Crystal, Functional, Remark, Index of refraction at 633 nm
Ga₂O₃/WO₃-doped ZnO glass (13 mol% Ga₂O₃ and 10.2 mol% WO₃), r2SCAN with HSE06's shift, a learned potential made the glass, 2.002
"SnO₂-MgO-HfO₂-In₂O₃ glass (25.6 mol% MgO, 16.4 mol% HfO₂ and 2.6 mol% In₂O₃, balance SnO₂)", r2SCAN with HSE06's shift, a learned potential made the glass, 1.991
"ZnO-In₂O₃-SnO₂-Ga₂O₃ glass (22 mol% SnO₂, 12.7 mol% In₂O₃ and 2.9 mol% Ga₂O₃, balance ZnO)", r2SCAN with HSE06's shift, a learned potential made the glass, 2.094
H₀.₄₅Si₀.₄B₀.₁₅ glass (ρ = 2.130 g/cm³), r2SCAN with HSE06's shift, a learned potential made the glass; this method failed a lab check: refractive index, 3.372
amorphous N39B38Si23 at 2.682 g/cm³, r2SCAN with HSE06's shift, a learned potential made the glass; this method failed a lab check: refractive index, 3.165
amorphous ITZO (Zn:In:Sn = 60:35:5), r2SCAN with HSE06's shift, a learned potential made the glass, 2.154
Si₀.₇₂H₀.₂C₀.₀₈ glass (ρ = 2.200 g/cm³), r2SCAN with HSE06's shift, a learned potential made the glass; this method failed a lab check: refractive index, 3.959